First-principles data

## InB3N2As2 [R3m], on the lattice of GaB3N2As2
GGA-PBEsol results
computed bandgap: 0.00 eV